r²SCAN run on SrHfS3 (space group P21/m) finished: hole effective mass along the c axis = 0.65 m0, m*_h,b = 0.99 m0, effective hole mass m_h along the reciprocal axis a* = 2.7 m0